Computed values

Calculations on the recoil ejection of Br from the surface of H-terminated Si(100)-(2×1) (initially one H per dimer atom) with 5.1 H atoms per nm² replaced by Br (T = 0 K, cell area A = 1.18 nm², E_recoil = 4.909 eV, outward and ⊥ surface, outermost Br bound to 1 surface Si, single trajectory) with r2SCAN molecular dynamics yield a normal translational energy En of Br at time 16.19 fs of 4.03 eV, a normal translational energy En of Br at time 33.79 fs of 2.87 eV, a normal translational energy En of Br at time 53.59 fs of 1.88 eV, a normal translational energy En of Br at time 79.99 fs of 1.05 eV and a normal translational energy En of Br at time 117.39 fs of 0.65 eV.